Calculated properties

| formula | space group | theory | result |
|---|---|---|---|
| orthorhombic CsK3Br4 | Cmmm, #65 | r2SCAN with spin–orbit coupling | magnitude of the valence-band spin splitting 0.00 meV; valence-band spin-splitting strength αv 0.00 eV Å; spin-orbit-induced spin splitting in the conduction band 0.00 meV; spin-splitting coefficient α for conduction electrons 0.00 eV Å |
| monoclinic LiSeH·H2O | C2/m, #12 | r2SCAN with spin–orbit coupling | magnitude of the valence-band spin splitting 0.00 meV; valence-band spin-splitting strength αv 0.00 eV Å; spin-orbit-induced spin splitting in the conduction band 0.00 meV; spin-splitting coefficient α for conduction electrons 0.00 eV Å |
| DL-alanine (C3H7NO2) | - | r2SCAN with spin–orbit coupling | magnitude of the valence-band spin splitting 0.00 meV; spin-orbit-induced spin splitting in the conduction band 0.00 meV |
| monoclinic KThSb2Se6 | P2_1/c, #14 | r2SCAN with spin–orbit coupling | magnitude of the valence-band spin splitting 0.00 meV; valence-band spin-splitting strength αv 0.00 eV Å; spin-orbit-induced spin splitting in the conduction band 0.00 meV; spin-splitting coefficient α for conduction electrons 0.00 eV Å |
| trigonal CsPd2Te3 | P-3m1, #164 | r2SCAN with spin–orbit coupling | magnitude of the valence-band spin splitting 0.00 meV; valence-band spin-splitting strength αv 0.00 eV Å; spin-orbit-induced spin splitting in the conduction band 0.00 meV; spin-splitting coefficient α for conduction electrons 0.00 eV Å |
| rhombohedral CsRb2Au3P2 | R-3m, #166 | r2SCAN with spin–orbit coupling | magnitude of the valence-band spin splitting 0.00 meV; valence-band spin-splitting strength αv 0.00 eV Å; spin-orbit-induced spin splitting in the conduction band 0.00 meV; spin-splitting coefficient α for conduction electrons 0.00 eV Å |
| orthorhombic BaSr2ZnO4 | Cmcm, #63 | r2SCAN with spin–orbit coupling | magnitude of the valence-band spin splitting 0.00 meV; valence-band spin-splitting strength αv 0.00 eV Å; spin-orbit-induced spin splitting in the conduction band 0.00 meV; spin-splitting coefficient α for conduction electrons 0.00 eV Å |
| monoclinic TlCa2AcTe4 | P2/m, #10 | r2SCAN with spin–orbit coupling | magnitude of the valence-band spin splitting 0.00 meV; valence-band spin-splitting strength αv 0.00 eV Å; spin-orbit-induced spin splitting in the conduction band 0.00 meV; spin-splitting coefficient α for conduction electrons 0.00 eV Å |
| tetragonal KLiZn2O3 | P4_2/mnm, #136 | r2SCAN with spin–orbit coupling | magnitude of the valence-band spin splitting 0.00 meV; valence-band spin-splitting strength αv 0.00 eV Å; spin-orbit-induced spin splitting in the conduction band 0.00 meV; spin-splitting coefficient α for conduction electrons 0.00 eV Å |
| triclinic C11H16ClNO2 | P-1, #2 | r2SCAN with spin–orbit coupling | magnitude of the valence-band spin splitting 0.00 meV; valence-band spin-splitting strength αv 0.00 eV Å; spin-orbit-induced spin splitting in the conduction band 0.00 meV; spin-splitting coefficient α for conduction electrons 0.00 eV Å |
| triclinic C11H12ClF3N2O2RuS | P-1, #2 | r2SCAN with spin–orbit coupling | magnitude of the valence-band spin splitting 0.00 meV; valence-band spin-splitting strength αv 0.00 eV Å; spin-orbit-induced spin splitting in the conduction band 0.00 meV; spin-splitting coefficient α for conduction electrons 0.00 eV Å |
| triclinic Pd(AsF6)2 | P-1, #2 | r2SCAN with spin–orbit coupling | magnitude of the valence-band spin splitting 0.00 meV; valence-band spin-splitting strength αv 0.00 eV Å; spin-orbit-induced spin splitting in the conduction band 0.00 meV; spin-splitting coefficient α for conduction electrons 0.00 eV Å |
| tetragonal Cs3TlF6 | I4/mmm, #139 | r2SCAN with spin–orbit coupling | magnitude of the valence-band spin splitting 0.00 meV; valence-band spin-splitting strength αv 0.00 eV Å; spin-orbit-induced spin splitting in the conduction band 0.00 meV; spin-splitting coefficient α for conduction electrons 0.00 eV Å |
| triclinic C17H13BrO2Se | P-1, #2 | r2SCAN with spin–orbit coupling | magnitude of the valence-band spin splitting 0.00 meV; valence-band spin-splitting strength αv 0.00 eV Å; spin-orbit-induced spin splitting in the conduction band 0.00 meV; spin-splitting coefficient α for conduction electrons 0.00 eV Å |
| orthorhombic Ba2BiAlS5 | Pnma, #62 | r2SCAN with spin–orbit coupling | magnitude of the valence-band spin splitting 0.00 meV; valence-band spin-splitting strength αv 0.00 eV Å; spin-orbit-induced spin splitting in the conduction band 0.00 meV; spin-splitting coefficient α for conduction electrons 0.00 eV Å |
| monoclinic Bi(SO4)F | C2/m, #12 | r2SCAN with spin–orbit coupling | magnitude of the valence-band spin splitting 0.00 meV; valence-band spin-splitting strength αv 0.00 eV Å; spin-orbit-induced spin splitting in the conduction band 0.00 meV; spin-splitting coefficient α for conduction electrons 0.00 eV Å |
| monoclinic KSb2O4(PO4) | C2/c, #15 | r2SCAN with spin–orbit coupling | magnitude of the valence-band spin splitting 0.00 meV; valence-band spin-splitting strength αv 0.00 eV Å; spin-orbit-induced spin splitting in the conduction band 0.00 meV; spin-splitting coefficient α for conduction electrons 0.00 eV Å |
| orthorhombic BaPbSi2O6 | Cmcm, #63 | r2SCAN with spin–orbit coupling | magnitude of the valence-band spin splitting 0.00 meV; valence-band spin-splitting strength αv 0.00 eV Å; spin-orbit-induced spin splitting in the conduction band 0.00 meV; spin-splitting coefficient α for conduction electrons 0.00 eV Å |
| LaYCu2O4 | P-3m1 | r2SCAN with spin–orbit coupling | magnitude of the valence-band spin splitting 0.00 meV; valence-band spin-splitting strength αv 0.00 eV Å; spin-orbit-induced spin splitting in the conduction band 0.00 meV; spin-splitting coefficient α for conduction electrons 0.00 eV Å |
| tetragonal Rb2CaH4 | I4/mmm, #139 | r2SCAN with spin–orbit coupling | magnitude of the valence-band spin splitting 0.00 meV; valence-band spin-splitting strength αv 0.00 eV Å; spin-orbit-induced spin splitting in the conduction band 0.00 meV; spin-splitting coefficient α for conduction electrons 0.00 eV Å |
| Ta3TeI3Br4 | P3m1 | r2SCAN with spin–orbit coupling | magnitude of the valence-band spin splitting 11 meV; valence-band spin-splitting strength αv 0.15 eV Å; spin-orbit-induced spin splitting in the conduction band 23 meV; spin-splitting coefficient α for conduction electrons 0.09 eV Å |
| K2NaInP2 | Ibam | r2SCAN with spin–orbit coupling | magnitude of the valence-band spin splitting 0.00 meV; valence-band spin-splitting strength αv 0.00 eV Å; spin-orbit-induced spin splitting in the conduction band 0.00 meV; spin-splitting coefficient α for conduction electrons 0.00 eV Å |
| orthorhombic Cs4Ag2SbP | Amm2, #38 | r2SCAN with spin–orbit coupling | magnitude of the valence-band spin splitting 0.00 meV; valence-band spin-splitting strength αv 0.08 eV Å; spin-orbit-induced spin splitting in the conduction band 0.00 meV; spin-splitting coefficient α for conduction electrons 0.07 eV Å |
| hexagonal RbSrBO3 | P6_3/mmc, #194 | r2SCAN with spin–orbit coupling | magnitude of the valence-band spin splitting 0.00 meV; valence-band spin-splitting strength αv 0.00 eV Å; spin-orbit-induced spin splitting in the conduction band 0.00 meV; spin-splitting coefficient α for conduction electrons 0.00 eV Å |